Simulation summary

Compound, Symmetry, Case, Method, Remark, Result
LiPb, Fd-3m, -, DFT (PBEsol), -, average DOS within approximately ±0.2 eV of the Fermi level 0.418 states/eV per atom
Nb3Si, Pm-3m, -, MS2, -, average DOS within approximately ±0.2 eV of the Fermi level 0.977 states/eV per atom; average Fermi velocity 3.384 10⁵ m/s
BiFe2O6Ru, R3, -, DFT (r2SCAN), not the ground state; doubtful, average DOS within approximately ±0.2 eV of the Fermi level 0.614 states/eV per atom; DOS spin polarization near E_F 3.27 %; max. atomic spin moment m_s 3.982 μB
Cd2Zr, Fd-3m, -, DFT (LDA), -, average DOS within approximately ±0.2 eV of the Fermi level 1.334 states/eV per atom
Ag2AuBi2, Cmce, +2.4% biaxial strain in the (100) plane, r2SCAN+D4, doubtful, average DOS within approximately ±0.2 eV of the Fermi level 0.405 states/eV per atom
MoN, P63/mmc, -, DFT (PBE), -, average DOS within approximately ±0.2 eV of the Fermi level 0.394 states/eV per atom
TaZn2, Fd-3m, -, DFT (PBE), -, average DOS within approximately ±0.2 eV of the Fermi level 0.378 states/eV per atom
Au2TlY, Fm-3m, -, MS2, -, average DOS within approximately ±0.2 eV of the Fermi level 0.422 states/eV per atom; average Fermi velocity 8.844 10⁵ m/s
Cd2Co3Cu3N2, P-4m2, +1.6% biaxial strain in the (001) plane, DFT (r2SCAN), -, average DOS within approximately ±0.2 eV of the Fermi level 0.387 states/eV per atom; DOS spin polarization near E_F -51.74 %; max. atomic spin moment m_s 1.225 μB
Ga2PSb, P3m1, "+2% biaxial strain in the (0001) plane, other dimensions held", BLYP, -, average DOS within approximately ±0.2 eV of the Fermi level 0.079 states/eV per atom; strain energy 7.538 meV atom⁻¹; average in-plane stress (tensile positive) 2.049 GPa
B2 AlNi, Pm-3m, at 4 GPa, DFT (PBE), -, average DOS within approximately ±0.2 eV of the Fermi level 0.414 states/eV per atom; average Fermi velocity 7.366 10⁵ m/s
CGeTa2, R-3m, -, DFT (PBEsol), -, average DOS within approximately ±0.2 eV of the Fermi level 0.571 states/eV per atom; average Fermi velocity 5.733 10⁵ m/s
face-centered cubic Pd, -, -2% biaxial strain in the (001) plane, AM05, -, average DOS within approximately ±0.2 eV of the Fermi level 2.133 states/eV per atom; average Fermi velocity 2.932 10⁵ m/s
BiSi3, Im-3m, +1% biaxial strain in the (001) plane, LDA (VWN), -, average DOS within approximately ±0.2 eV of the Fermi level 0.561 states/eV per atom
Fe6NiPt, P4/mmm, -1.5% uniaxial strain along [100], WC, -, average DOS within approximately ±0.2 eV of the Fermi level 1.060 states/eV per atom; DOS spin polarization near E_F -45.95 %; max. atomic spin moment m_s 2.681 μB
Ti2NbN3, Immm, -, DFT (PBEsol), -, average DOS within approximately ±0.2 eV of the Fermi level 0.420 states/eV per atom